{"formula": "LuOBr", "case": "sheet", "xc": "DFT-LDA", "ionization potential [eV]": 7.3}
{"formula": "Ta₆RhSb", "sg": "Pm3̄, no. 200", "case": "1 + 1 superlattice", "xc": "MACE-MPA-0 (machine-learned potential)", "bulk modulus [GPa]": 268}
{"formula": "NbCuNi", "sg": "Pma2, no. 28", "case": "2 + 2 superlattice", "xc": "GGA-PBEsol", "volume [Å³/atom]": 13}
{"formula": "ordered GaP₀.₅Sb₀.₂₅As₀.₂₅", "sg": "Pm, no. 6", "case": "2 + 2 superlattice", "xc": "r²SCAN", "electron effective mass [m_e]": 0.17}
{"formula": "CeAgOS", "sg": "P4/nmm, no. 129", "xc": "r²SCAN", "magnetic moment [μB/atom]": 0.2}
{"formula": "ordered Mg₀.₅Zn₀.₅Se", "sg": "Cmmm, no. 65", "case": "1 + 1 superlattice", "xc": "HSE", "density [g/cm³]": 3.968, "mean distance to the nearest neighbour [Å]": 2.492, "lattice constant a [Å]": 9.890, "lattice constant b [Å]": 10.12, "lattice constant c [Å]": 4.143, "mean distance from Mg to its 4 nearest neighbours [Å]": 2.567}
{"formula": "ordered Ta₀.₅Nb₀.₅Mo₃", "sg": "P4/mmm, no. 123", "case": "1 + 1 superlattice", "xc": "r²SCAN", "formation energy [eV/atom]": -0.1}
{"formula": "BaPbTi₂S₆", "sg": "P4/mmm, no. 123", "case": "2 + 2 superlattice", "xc": "GGA-PBEsol", "volume [Å³/atom]": 21}